First-principles data

PBEsol on HSE06 geometries predicts that a nickel-on-hafnium substitution in baddeleyite-type HfO2 (q = -1, S = 1/2, approximately C1 symmetry) (remark: the ground state is unsure) has a net unpaired spin on all hafnium atoms combined of 0.02 electrons, a net unpaired spin on all nickel atoms combined of 0.77 electrons and a net unpaired spin on all oxygen atoms combined of 0.21 electrons.
PBEsol on HSE06 geometries predicts that a nitrogen-on-oxygen substitution in ordered Hf0.5Zr0.5O2 in No. 7 (polar orthorhombic phase, alternating Hf/Zr (001) layers, charge state 0, S = 1/2, O site coordinated by 2 Hf and 1 Zr (average distance 2.11 Å), approximately C1 symmetry) (remark: this charge is never the stable one) has a net unpaired spin on all hafnium atoms combined of 0.00 electrons, a net unpaired spin on all nitrogen atoms combined of 0.76 electrons, a net unpaired spin on all oxygen atoms combined of 0.25 electrons and a net unpaired spin on all zirconium atoms combined of -0.01 electrons.
HSE06 gives an oxygen-site vacancy complexed with a silicon-site vacancy in HfSiO4 in No. 141 (Q = -3, S = 1/2, point group ~Cs) a net unpaired spin on all hafnium atoms combined of 0.66 electrons, a net unpaired spin on all oxygen atoms combined of 0.32 electrons and a net unpaired spin on all silicon atoms combined of 0.02 electrons.